Calculated properties

interstitial F near the interface of amorphous HfO2 on amorphous In3GaZn2O8, 0.6 Å into the amorphous HfO2 from interface 2, bonded to 1 Hf at charge +1, bonded to 2 Hf at charge -1
functional: HISS
remark: one site in one model; a metastable level in HSE06; includes a wider rearrangement of the stack; not converged with the cell's size; the same calculation in HSE06 missed its lab check
thermodynamic charge-state transition energy (0/-1) measured from the valence band top of amorphous In₃GaZn₂O₈: 1.41 eV

carbon substituting for oxygen together with added hydrogen near the amorphous Al₂O₃/amorphous In₃GaZn₂O₈ interface, 0.3 Å into the amorphous Al2O3 from interface 1
functional: DFT (r2SCAN)
remark: one site in one model; a metastable level in HSE06; the glass itself may hold the carrier; includes a wider rearrangement of the stack; its depth differs with its charge; the same calculation in HSE06 missed its lab check
thermodynamic charge-state transition energy (+4/+3) measured from the valence band top of amorphous In₃GaZn₂O₈: 0.83 eV